Simulation summary

[DFT-PBEsol] Co3 Rh2 [I4/mmm, No. 139]: electronic DOS in a window of about ±0.2 eV centered on the Fermi energy = 1.338 states/eV per atom, spin polarization around the Fermi energy = -20.74 %, modulus of rigidity (Hill average) = 129.2 GPa, aggregate Young's modulus Y (VRH) = 330.1 GPa, elastic stiffness coefficient c11 = 443.0 GPa, elastic stiffness coefficient c12 = 116.0 GPa
[DFT-PBEsol] N2 O1 Ti2 [Cmc21, No. 36]: effective mass of electrons = 0.92 mₑ
[DFT-r2SCAN] PbSn2Te3 [Immm]: unit cell dimension a = 4.543 Å, unit-cell parameter b = 6.426 Å, cell length c = 13.65 Å, volumetric mass density = 6.898 g/cm^3, mean nearest-neighbour (NN) spacing = 3.188 Å, shortest interatomic distance d_min = 3.178 Å
[SOGGA] As1 Ca2 K2 P1 [P4mm, No. 99], H_i^× center, periodic cell with 24 atoms: total magnetic moment per cell = 1 μB, max. atomic spin moment m_s = 0.118 μB
[DFT-PBEsol] NaAlH4 [I41/a], (101) surface, 13.5 Å film: E_vac − E_CBM = 1.13 eV
[DFT-HSE06] Ag1 Bi6 Pt1 [R-3, No. 148] (remark: doubtful: it includes the strain energy of another functional's geometry): enthalpy of formation = -0.01 eV atom⁻¹
[r²SCAN+rVV10] NbCrN [P4/nmm]: electronic DOS in a window of about ±0.2 eV centered on the Fermi energy = 0.370 states/eV per atom
[DFT-r2SCAN] RuPt9Pd2 [P4/mmm], Au substituting for Pt (site 1 of 4), 1 in 18: substitutional energy = 0.66 eV
[vdW-DF3-opt1] P2 Rh5 Sc2 [P4/mmm, No. 123]: electronic DOS in a window of about ±0.4 eV centered on the Fermi energy = 0.528 states/eV per atom
[DFT-HSE06] α-Co [P63/mmc, No. 194], (0001) face, 17.9 Å thick film (remark: doubtful: the cells may be in different spin or electronic states, so their differences needn't come from the stated change): vacuum work function = 4.70 eV; vs measured: work function = 5.2 eV (single crystal, (0001) face, angle-resolved photoemission)
[LAK] Pb1 Se2 Sn1 [R3m, No. 160], nanosheet, N = 3 layers (remark: doubtful): vacuum work function = 5.48 eV
[PET-OMat-S (machine-learned potential)] Mo1 V3 [Cmcm, No. 63]: enthalpy of formation = -0.07 eV atom⁻¹
[DFT-PBEsol] pyrite PtN2, Na_Pt center, 1 in every 8 substituted (remark: doubtful): total magnetic moment per cell = 0.440 μB, max. atomic spin moment m_s = 0.028 μB
[rMS-RPBEl] In1 Pt3 [C2/m, No. 12], N_i^× center, 32-atom supercell, Pt-rich conditions (remark: doubtful: it includes the strain energy of another functional's geometry): ΔE_f = 3.27 eV
[DFT-r2SCAN] Ag1 Au3 Sn3 [R-3, No. 148]: electronic DOS in a window of about ±0.4 eV centered on the Fermi energy = 0.339 states/eV per atom
[vdW-DF-C09] Pt5 Sc1 Zn4 [P4/mmm, No. 123]: calculated E_g = 0.00 eV